Calculated properties

PBEsol predicts that LuAl2GaO6 in R3 has a crystallographic density Dx of 6.602 g/cm^3, an average nearest-neighbour interatomic distance of 1.927 Å, a unit cell dimension a of 5.071 Å and a c of 13.37 Å.
PBEsol predicts that MnSnNAs in P3m1, #156 has a crystallographic density Dx of 6.140 g/cm^3, an average nearest-neighbour interatomic distance of 2.076 Å, a unit cell dimension a of 3.406 Å, a c of 7.066 Å and an average As-site bond length (3 nearest neighbors) of 2.341 Å.
PBEsol gives TiMn6Al3As3 in P-6m2 a crystallographic density Dx of 6.453 g/cm^3, an average nearest-neighbour interatomic distance of 2.505 Å, a unit cell dimension a of 4.966 Å, a c of 8.231 Å and an average Ti-site bond length (20 nearest neighbors) of 3.038 Å.
PBEsol gives Lu3NTe3 in P-62m, #189 a crystallographic density Dx of 8.489 g/cm^3, an average nearest-neighbour interatomic distance of 2.506 Å, a unit cell dimension a of 7.284 Å, a c of 3.924 Å and an average distance from the Lu site to the atoms in its nearest-neighbour shell of 2.023 Å.